PW91 run on RbTl2Bi (space group #225) finished: density of states within about 0.2 eV of the Fermi energy = 0.181 states/eV per atom, average Fermi velocity = 5.644 10⁵ m/s
r2SCAN run on HfTi6N7 (space group C2/m), -1.6% uniaxial strain along [001] finished: lattice parameter a = 13.26 Å, cell parameter along the b axis = 3.042 Å, c = 7.310 Å, volumetric mass density = 6.834 g/cm^3, average nearest-neighbor distance ⟨dNN⟩ = 2.105 Å, shortest N nearest-neighbour distance = 2.069 Å
mBJ run on PbCdTe2 (space group #156), at 1.5 GPa finished: orientationally averaged effective hole mass (harmonic average) = 0.443 m0
revPBE run on NiPb2 (space group #58) (remark: without LO-TO splitting) finished: top zone-centre optical mode = 183 cm-1
PBE run on ZrSiC2 (space group #156) (remark: doubtful) finished: mean clamped-ion dielectric constant = 16.31, n_avg (long-wavelength limit, mean over directions) = 4.039
rSCAN run on InGaNSb (space group #25) finished: average Fermi velocity = 7.654 10⁵ m/s
GFN1-xTB (tight binding) run on fluorite-type CoSi2 (space group Fm-3m), -1.5% biaxial strain in the (001) plane finished: ΔE vs. the undeformed cell = 2.506 meV per atom, mean biaxial stress (tension positive) = -2.097 GPa
PET-MAD-S 1.6 (machine-learned potential) run on CsScI4 (space group #65) finished: atomic volume = 50.0 Å^3/atom
r2SCAN run on In4GeO8 (space group #12) (remark: doubtful: it includes the strain energy of another functional's geometry) finished: formation enthalpy = -1.74 eV atom⁻¹
PBE run on NbAsI (space group Cm), -1.5% uniaxial strain along [100] finished: lattice parameter a = 19.21 Å, cell parameter along the b axis = 3.625 Å, c = 6.690 Å, volumetric mass density = 6.303 g/cm^3, average nearest-neighbor distance ⟨dNN⟩ = 2.622 Å, shortest Nb nearest-neighbour distance = 2.455 Å
r2SCAN run on Zr2TiWSi4 (space group #25) finished: density of states within about 0.2 eV of the Fermi energy = 0.397 states/eV per atom
LDA run on platinum dialuminide (space group #123) finished: density of states within about 0.2 eV of the Fermi energy = 0.427 states/eV per atom, average Fermi velocity = 8.107 10⁵ m/s
PBE run on TaNbS5 (space group Imma), at 1 GPa (remark: doubtful: the average over energy may be far from the value at the Fermi level itself, and can even change the other way) finished: density of states within about 0.4 eV of the Fermi energy = 0.419 states/eV per atom
PBE run on cubic barium metatitanate finished: lattice parameter a = 4.033 Å, volumetric mass density = 5.902 g/cm^3, average nearest-neighbor distance ⟨dNN⟩ = 2.184 Å, shortest Ba nearest-neighbour distance = 2.852 Å, longest Ba–X distance (X = first-shell neighbor) = 2.852 Å; vs experimental value: a = 4.01 Å (cubic perovskite, just above 120 C), density = 6.02 g/cm³ (cubic)
PBE run on Ce2TiO6 (space group P-3m1) finished: calculated lowest direct bandgap = 1.159 eV
PBE run on TiSiO4 (space group P21/c) finished: ⟨dNN⟩ (Ti site, 6-fold coordination) = 1.962 Å